Computed values

Ge4 N3 Sc10 (I4/mmm), neutral Ge-site vacancy (V_Ge) (12-fold site), 34-site supercell, all Δμ = 0 relative to the elemental phases | PET-OMat-S (machine-learned potential) | defect formation energy 3.34 eV
Cl3 Sn1 Tl1 (P-1), neutral interstitial Kr (Kr_i), 30-site supercell, all Δμ = 0 relative to the elemental phases | r2SCAN+SOC (remark: doubtful: it includes the strain energy of another functional's geometry) | defect formation energy 1.08 eV
In1 Pd6 Sb1 (P-6m2), neutral Pd-site vacancy (V_Pd) (site 1 of 2), 24-site supercell, all Δμ = 0 relative to the elemental phases | rev-vdW-DF2 (remark: doubtful: it includes the strain energy of another functional's geometry) | defect formation energy 0.84 eV
As1 Ga2 In1 N2 (Imm2), neutral Ga-site vacancy (V_Ga) (next to 2 N), 30-site supercell, all Δμ = 0 relative to the elemental phases | HSE06 (remark: doubtful: it includes the strain energy of another functional's geometry) | defect formation energy 0.54 eV
Ba8RhPtAg2 (P2/m), neutral Ba vacancy (next to 2 Ag and 1 Rh), 24-atom cell, from the pure elements | PET-OMat-S (machine-learned potential) | defect formation energy 1.61 eV
Mo1 Si10 W4 (Immm), neutral W-site vacancy (V_W) (site 1 of 2), 30-site supercell, all Δμ = 0 relative to the elemental phases | r2SCAN | defect formation energy 3.67 eV
In1 N4 Sc2 Y1 (C2/m), neutral N-site vacancy (V_N) (next to 1 In, 3 Sc and 2 Y), 32-site supercell, all Δμ = 0 relative to the elemental phases | PBEsol | defect formation energy 2.81 eV
Fe4 Sc1 V1 (F-43m), neutral interstitial C (C_i), 24-site supercell, all Δμ = 0 relative to the elemental phases | PBEsol (remark: doubtful) | defect formation energy 0.15 eV
SrAuBi (P63/mmc), neutral Au vacancy, 24-atom cell, from the pure elements | TPSS (remark: doubtful: it includes the strain energy of another functional's geometry) | defect formation energy 0.28 eV
As1 Cd4 I1 Se2 (I-42m), neutral Cd-site vacancy (V_Cd), 32-site supercell, all Δμ = 0 relative to the elemental phases | HSE06 (remark: doubtful: it includes the strain energy of another functional's geometry) | defect formation energy 3.32 eV
CdHg4ZnS6 (Cm), neutral Hg vacancy (site 1 of 2), 36-atom cell, from the pure elements | PBEsol | defect formation energy 2.56 eV
XA-type Fe2CoSi, neutral Si-site vacancy (V_Si), 32-site supercell, all Δμ = 0 relative to the elemental phases | mBEEF (remark: doubtful: it includes the strain energy of another functional's geometry) | defect formation energy 4.19 eV